Calculated properties

monoclinic RuLi2Na3O6 in C2/m
functional: DFT (r2SCAN)
magnetic moment: 0.08 μB/atom

ZnMnSn2O6 in R3
functional: r2SCAN+U
magnetic moment: 0.00 μB/atom

orthorhombic NiK2Cl3F in Immm
functional: r2SCAN+U
magnetic moment: 0.00 μB/atom

rhombohedral SnGa2NiO6 in R3
functional: r2SCAN+U
magnetic moment: 0.00 μB/atom

monoclinic UK3Se4 in P2/c
functional: r2SCAN+rVV10
magnetic moment: 0.00 μB/atom

tetragonal InZn2V in P4/mmm
functional: DFT (r2SCAN)
magnetic moment: 0.00 μB/atom

RbPuSnTe3 in P21/m
functional: r2SCAN+rVV10
magnetic moment: 0.83 μB/atom

trigonal MnCoIO6 in P-31c
functional: r2SCAN+U
magnetic moment: 0.00 μB/atom

triclinic Ti5O9 in P-1
functional: r2SCAN+U
magnetic moment: 0.00 μB/atom

tetragonal Ni14MoMg in P4/mmm
functional: DFT (r2SCAN)
magnetic moment: 0.43 μB/atom

tetragonal Fe5WV4 in P4/mmm
functional: DFT (r2SCAN)
magnetic moment: 0.55 μB/atom

rhombohedral PaLa3Rb3Se8 in R-3m
functional: r2SCAN+rVV10
magnetic moment: 0.00 μB/atom

CsSrMnCl6 in C2
functional: r2SCAN+U+rVV10
magnetic moment: 0.44 μB/atom

orthorhombic VCr2O6 in Pbcn
functional: r2SCAN+U
magnetic moment: 0.56 μB/atom

tetragonal Zn15Cu4Mn in P4/mmm
functional: DFT (r2SCAN)
magnetic moment: 0.15 μB/atom

tetragonal SnCo2Zr2 in P4/mbm
functional: DFT (r2SCAN)
magnetic moment: 0.00 μB/atom

orthorhombic GaCo2ScY in Imm2
functional: DFT (r2SCAN)
magnetic moment: 0.00 μB/atom

La3CoGa3Si2 in P-62m
functional: DFT (r2SCAN)
magnetic moment: 0.00 μB/atom

rhombohedral Sr6YFeB6O18 in R-3
functional: r2SCAN+U
magnetic moment: 0.16 μB/atom

triclinic Mn4MgSi8O22 in P-1
functional: r2SCAN+U
magnetic moment: 0.00 μB/atom

orthorhombic InZrSc14 in Amm2
functional: DFT (r2SCAN)
magnetic moment: 0.07 μB/atom

MoRhSi in Pnma
functional: DFT (r2SCAN)
magnetic moment: 0.00 μB/atom

tetragonal PdTl2F4 in I4/mmm
functional: DFT (r2SCAN)
magnetic moment: 0.00 μB/atom

AgMn2GeTe4 in I-42m
functional: r2SCAN+rVV10
magnetic moment: 1.13 μB/atom